DFT results

Formula; Symmetry; Functional; Remark; Result
C3H7NO2S; P21/c; HSE06; -; "theoretical minimum direct band gap 5.58 eV; theoretical fundamental gap including spin–orbit effects 5.52 eV"
CdSiAsP; Cc; GW (G₀W₀@r²SCAN); -; "theoretical minimum direct band gap 1.95 eV; Z factor at the valence band edge 0.77; QP weight at the CBM 0.80; theoretical fundamental gap including spin–orbit effects 1.93 eV; theoretical SOC-corrected minimum direct gap 1.93 eV"
BaIn4I6; Cm; r²SCAN+rVV10; -; "theoretical minimum direct band gap 1.75 eV; theoretical fundamental gap including spin–orbit effects 1.63 eV"
BiAuSe2; R-3m; HSE06; -; "theoretical minimum direct band gap 1.98 eV; theoretical fundamental gap including spin–orbit effects 0.65 eV; theoretical SOC-corrected minimum direct gap 1.21 eV"
K2Dy2USe6; C2/m; r²SCAN+rVV10; 4f levels left out; theoretical minimum direct band gap 0.97 eV
C6H8BaN6O8; P-1; HSE06; -; "theoretical minimum direct band gap 6.07 eV; theoretical fundamental gap including spin–orbit effects 6.03 eV"
TlCu5V3O13; P-1; HSE06; -; "theoretical minimum direct band gap 3.00 eV; theoretical fundamental gap including spin–orbit effects 3.00 eV"
SrYGa; Pnma; HSE06; -; "theoretical minimum direct band gap 0.30 eV; theoretical fundamental gap including spin–orbit effects 0.29 eV; theoretical SOC-corrected minimum direct gap 0.30 eV"
Sr5Mn4O10(CO3); Pm; HSE06; -; theoretical minimum direct band gap 3.35 eV
NH4Zn4(NH3)(PO4)3; P-1; HSE06; -; "theoretical minimum direct band gap 5.87 eV; theoretical fundamental gap including spin–orbit effects 5.79 eV"
Fe7(PO4)6; P-1; HSE06; -; theoretical minimum direct band gap 1.48 eV
K4CdBr6; R-3c; HSE06; -; "theoretical minimum direct band gap 4.64 eV; theoretical fundamental gap including spin–orbit effects 4.46 eV"
TlNb(AsO4)2; P-3m1; HSE06; -; "theoretical minimum direct band gap 4.14 eV; theoretical fundamental gap including spin–orbit effects 3.84 eV; theoretical SOC-corrected minimum direct gap 4.13 eV"
FrBe2F5; C2; HSE06; -; "theoretical minimum direct band gap 8.98 eV; theoretical fundamental gap including spin–orbit effects 8.42 eV; theoretical SOC-corrected minimum direct gap 8.58 eV"
Ca3Al2N4; Pnnm; HSE06; -; "theoretical minimum direct band gap 3.03 eV; theoretical fundamental gap including spin–orbit effects 2.85 eV"
CaMg2F6; C2/m; HSE06; -; "theoretical minimum direct band gap 9.36 eV; theoretical fundamental gap including spin–orbit effects 9.35 eV"